First-principles data

MgO in Fm-3m, N migration by the vacancy mechanism, path: the lowest for long-range travel, on O's site, paired with a vacancy of O, charge +1 / r2SCAN meta-GGA (remark: not checked against measurements) / migration barrier 2.58 eV
HfAl in Cmcm, Al vacancy / r2SCAN meta-GGA (remark: this method missed its lab check on diffusion in compounds) / migration barrier (along a) 1.79 eV / activation energy of diffusion, formation plus migration (along a, stoichiometric crystal at 300 °C) 4.06 eV / migration barrier (along c) 1.05 eV / activation energy of diffusion, formation plus migration (along c, stoichiometric crystal at 300 °C) 3.32 eV
titanium trialuminide (TiAl3) in I4/mmm, tetragonal, Au diffusion by exchange with a vacancy, substitutional on the Al site, paired with V_Al / PBEsol on r²SCAN geometries (remark: not checked against measurements; activation energies built on it missed their lab check) / migration barrier (within the (001) plane) 1.38 eV / upper bound on the migration barrier (in all three dimensions) 2.00 eV / top of the highest hop in which the guest moves (above the lowest guest-vacancy pair) 1.38 eV
ruthenium adatom on the mixed aluminum–ruthenium termination of Os2Al3-type Ru2Al3(103), lowest-energy termination, no surface reconstruction / RPBE (remark: the same calculation in r2SCAN missed its lab check on pure metals' adatoms; uses lower magnetic states in which it wasn't relaxed) / migration barrier (along [010]) 1.29 eV / activation energy of diffusion, formation plus migration (along [010], stoichiometric crystal at 300 °C) 2.04 eV
cobalt monosilicide (CoSi) in P2_13, cubic, substitutional Si on the Co sublattice paired with a single Co vacancy / RPBE (remark: the same calculation in r2SCAN missed its lab check on diffusion in compounds) / migration barrier 3.02 eV / activation energy of diffusion, formation plus migration (stoichiometric crystal at 300 °C) 7.77 eV
ditantalum nitride (Ta2N) in P-31m, trigonal, diffusion of interstitial Mn / RPBE on r²SCAN geometries (remark: not checked against measurements) / migration barrier (within the (001) plane) 0.97 eV / migration barrier (in all three dimensions) 1.25 eV / solution energy at the highest saddle (against bulk Mn) 6.14 eV / energy of the true interstitial above the lowest form, where it takes a host atom's site 0.00 eV / migration barrier as a true interstitial, never resting on a host atom's site 0.97 eV
zirconium monosilicide (ZrSi) in Cmcm, orthorhombic, interstitial Zr (Zr_{i}) / RPBE (remark: the same calculation in r2SCAN missed its lab check on diffusion in compounds; its lowest form is Zr on Si's site plus Si interstitial; a lower path may exist) / migration barrier (along c) 1.35 eV / activation energy of diffusion, formation plus migration (along c, stoichiometric crystal at 300 °C) 8.98 eV / migration barrier counted from the lowest metastable state on its path (along c) 0.32 eV
Ni-site vacancy at the Al-terminated surface of the CsCl-type NiAl(100) slab, lowest-energy termination, no surface reconstruction / DFT (PBEsol) (remark: the same calculation in r2SCAN missed its lab check on pure metals' adatoms; this ideal face wouldn't be stable in equilibrium) / migration barrier 1.10 eV / activation energy of diffusion, formation plus migration (stoichiometric crystal at 300 °C) 1.52 eV
zinc-blende gallium arsenide, diffusion of the B_{Ga}-V_{Ga} complex, path: the lowest for long-range travel, charge -3 / HSE06 hybrid DFT / migration barrier 3.07 eV
PdAl in P2_13, cubic, Al vacancy (VAl) / RPBE (remark: the same calculation in r2SCAN missed its lab check on diffusion in compounds) / migration barrier 0.92 eV / activation energy of diffusion, formation plus migration (stoichiometric crystal at 300 °C) 2.50 eV
tantalum (Ta) in Im-3m, cubic, Ni diffusion by exchange with a vacancy, substitutional on the Ta site, paired with V_Ta / RPBE on r²SCAN geometries (remark: not checked against measurements) / migration barrier (in all three dimensions) 1.28 eV / top of the highest hop in which the guest moves (above the lowest guest-vacancy pair) 1.28 eV / solute-vacancy binding energy (positive if they attract) 0.38 eV
rutile GeO2 in P42/mnm, C migration by the interstitial mechanism, path: the lowest for long-range travel along one line, charge +4 / HSE06 hybrid DFT (remark: not checked against measurements) / migration barrier 1.29 eV / migration volume (positive if pressure raises the barrier) 0.3 Å³ / slope of the migration barrier with tensile biaxial strain in the (001) plane 146 meV/% / slope of the migration barrier with tensile strain under uniaxial stress along [100] (minimum over orientations) 8 meV/% / slope of the migration barrier with tensile strain under uniaxial stress along [100] (maximum over orientations) 73 meV/%
NbC in Fm-3m, Ru migration by the interstitial mechanism / RPBE on r²SCAN geometries (remark: not checked against measurements; the ideal crystal is unstable in this method) / migration barrier (in all three dimensions) 1.07 eV / solution energy at the highest saddle (against bulk Ru) 8.58 eV
Cu adatom on Al/Cu-terminated D513 Cu2Al3(11-20), bulk-terminated surface / DFT (PBEsol) (remark: the same calculation in r2SCAN missed its lab check on pure metals' adatoms; this ideal face wouldn't be stable in equilibrium; the path runs obliquely to this direction) / migration barrier (along [001]) 1.65 eV / migration barrier (across [001]) 1.65 eV
ZrC in Fm-3m, Cu migration by the vacancy mechanism, on Zr's site, paired with a vacancy of Zr / optB86b-vdW on r²SCAN geometries (remark: not checked against measurements; a lower path may be missing; activation energies built on it missed their lab check) / migration barrier (in all three dimensions) 4.29 eV / top of the highest hop in which the guest moves (above the lowest guest-vacancy pair) 2.07 eV
diffusion of the Ti vacancy along the (101) twin boundary in C54 TiSi2, with a the shortest axis and c the longest / RPBE (remark: not checked against measurements) / migration barrier (along [010]) 4.12 eV / migration barrier (along [-101]) 2.95 eV / migration barrier in the easiest direction minus the bulk's -0.62 eV / migration barrier in the easiest direction minus the bulk's, plus the segregation energy -1.17 eV